Simulation summary

bilayer of GaSe-type Ga2SSe (S-Ga-Ga-Se from the bottom) on H-MoTe2 in AbA AccA stacking, sites lettered from the bottom, anions in capitals, strained to a common lattice
functional: rev-vdW-DF2
remark: not checked against measurements; sensitive to the choice of valence shells
energy relative to AbA BaaB stacking: 72.10 meV per unit cell
spacing of the atomic planes bounding the van der Waals gap: 3.932 Å